Calculated properties

1. F-43m GaSb(110) on I4/mmm Ba2SnO4(001): r2SCAN+rVV10 work of separation W<sub>sep</sub> 0.34 J/m², minimum distance across the interface d<sub>min</sub> 2.12 Å, interface dipole (ID) 2.48 eV
2. orthorhombic SrZrO<sub>3</sub>(010)/SrS(100) stack: r2SCAN+rVV10 work of separation W<sub>sep</sub> 1.74 J/m², minimum distance across the interface d<sub>min</sub> 2.59 Å, interface dipole (ID) -0.43 eV
3. Ti<sub>3</sub>SiC<sub>2</sub>(10-12)/PbSe(100) stack: r2SCAN+rVV10 (remark: this method failed a lab check: work of separation) work of separation W<sub>sep</sub> 1.13 J/m²
4. YNi<sub>2</sub>(100)/MgAu(100) stack: r2SCAN+rVV10 work of separation W<sub>sep</sub> 3.02 J/m², minimum distance across the interface d<sub>min</sub> 2.57 Å, contact potential -1.98 eV
5. TiRe(110)/Co<sub>2</sub>MnSi(110) stack: r2SCAN+rVV10 work of separation W<sub>sep</sub> 5.11 J/m², minimum distance across the interface d<sub>min</sub> 2.40 Å, contact potential 0.00 eV
6. ScB<sub>2</sub>(10-11)/Ti<sub>3</sub>InN(100) stack: r2SCAN+rVV10 work of separation W<sub>sep</sub> 3.39 J/m², minimum distance across the interface d<sub>min</sub> 1.63 Å, contact potential 0.12 eV
7. YZn(110)/HfB<sub>2</sub>(10-11) stack: r2SCAN+rVV10 work of separation W<sub>sep</sub> 3.02 J/m², minimum distance across the interface d<sub>min</sub> 2.23 Å, contact potential -0.62 eV
8. cubic CdSe(110)/InGaAs<sub>2</sub>(112) [zincblende (110)] stack, coincidence cell 2: r2SCAN+rVV10 ideal work of separation 1.20 J/m², closest atomic contact across the interface 2.49 Å, interfacial dipole step Δ<sub>dip</sub> 0.11 eV